Within PET-OMAD-S (machine-learned potential), orthorhombic YInAlN3 (Imm2) is found to have a cell volume per atom of 11.8 Å³ per atom.
Bi substituting for Pb (next to 3 S and 3 Se) in Pb5S2Se3 (C2/m) (1 in 15) was studied in DFT (PBE), where its unit-cell parameter a equals 14.27 Å, its length of lattice vector b equals 4.338 Å, its length of lattice vector c equals 10.70 Å, its average of the 6 shortest interatomic distances from the doping site equals 2.952 Å and its ΔV/V (per-atom volumes) equals -0.136 %.
a (110)-oriented tetragonal WNi surface (P4/mmm) (7.5 Å thick layer) was studied in AM05, where its DOS near EF (about ±0.2 eV) equals 0.934 states/eV per atom.
a (110)-oriented cubic KTl2Bi surface (Fm-3m) (8.6 Å thick layer) was studied in DFT (PBE), where its DOS near EF (about ±0.2 eV) equals 0.371 states/eV per atom.
triclinic HfZrTi2O8 (P1) was studied in DFT (PBE), where its cell volume per atom equals 10.9 Å³ per atom.
trigonal Ti3CN2 (P-3m1) was studied in DFT (LDA) (remark: doubtful: it includes the strain energy of another functional's geometry), where its formation enthalpy equals -1.76 eV/atom.
Within DFT (PBEsol), a (110)-oriented B2 NiMn surface (8.1 Å thick layer) is found to have a specific surface energy of 2.05 J/m2.
Within PW91, a (11-20)-oriented trigonal CdHgS2 surface (P3m1) (4.2 Å thick layer) is found to have a specific surface energy of 0.25 J/m2.
Within PET-OMat-S (machine-learned potential), orthorhombic Nb4ZnAg2Al6Si3 (Pmm2) is found to have a cell volume per atom of 16.0 Å³ per atom.
The (11-20) surface of SrBiSbO6 (P312) (5.4 Å film) was studied in DFT (PBEsol), where its electron affinity χ equals 5.24 eV.
a (10-10)-oriented hexagonal IrCo surface (P63/mmc) (6.9 Å thick layer) was studied in DFT (PBE) (remark: not the ground state), where its spin polarization around the Fermi energy equals -22.32 % and its highest spin moment of any atom equals 1.836 Bohr magnetons.
Within PBE+D3(BJ), a 2D sheet of tetragonal Ag4BrClI2 (I4mm) (2-layer slab) is found to have a cleavage energy Ecl of 0.36 J/m2.